Calculated properties

DD-PBE0 on HSE06 geometries gives a pair made of nitrogen on the carbon site and an oxygen interstitial defect in 4H-SiC (4H polytype, charge 0, spin 1/2, on the quasi-cubic site of C, about Cs symmetry, nucleus: C with 4 Si at 1.85 to 1.88 Å, 1.85 Å from the atom with the most spin, mean of 2 alike) (remark: this charge is never the stable one) an isotropic ¹³C hyperfine coupling a of 27.7 MHz, an axial ¹³C hyperfine coupling b (A∥ = a + 2b) of 2.53 MHz and a net spin on the atom (in its Voronoi cell) of 0.039 electrons.